[DFT (PBEsol)] Mn₂Fe₃Ni₂ (No. 107) (remark: doubtful): formation energy from the elements = -0.01 eV/atom
[DFT (PBEsol)] Ta₂TiCo₉ (No. 160): formation energy from the elements = -0.28 eV/atom
[DFT (PBEsol)] LiCe₂RuO₆ (No. 12): formation energy from the elements = -2.57 eV/atom
[optB88-vdW] carbon disulfide (No. 136): formation energy from the elements = 0.14 eV/atom
[r2SCAN+D3(BJ)] titanium disulfide (No. 205): formation energy from the elements = -1.27 eV/atom [experiment: TiS2 (A (low-temperature solid), P-3m1): formation enthalpy = -407.1 kJ/mol (298 K)]
[MS2] ZrMnIrGe (No. 216): formation energy from the elements = -0.51 eV/atom
[HSE06 hybrid DFT] ordered RbZn₁.₅Cd₂.₅PAs₂ (No. 42): formation energy from the elements = -0.30 eV/atom
[MS2] ThRhAs (P-43m): formation energy from the elements = -0.47 eV/atom
[HSE06 hybrid DFT] Sr₄Sb₂S (No. 139): formation energy from the elements = -1.39 eV/atom
[r2SCAN meta-GGA] Hg2TlAlCl4 (Cm): formation energy from the elements = -1.19 eV/atom
[RPA@PBEsol] Fe2CoPd (I4/mmm) (remark: doubtful: it includes the strain energy of another functional's geometry): formation energy from the elements = -0.05 eV/atom
[PET-OMat-S (machine-learned potential)] HfSb (No. 129): formation energy from the elements = -0.46 eV/atom
[AM05] Hf₃ZrC₃N (No. 38) (remark: doubtful: it includes the strain energy of another functional's geometry): formation energy from the elements = -1.31 eV/atom
[DFT (PBEsol)] D022 NbPd₃ (No. 139): formation energy from the elements = -0.47 eV/atom
[DFT (PBEsol)] CsBiTe2 (R3m): formation energy from the elements = -0.61 eV/atom
[r2SCAN meta-GGA] SnW₂Se₄Te₂ (No. 156) (remark: doubtful: it includes the strain energy of another functional's geometry): formation energy from the elements = -0.31 eV/atom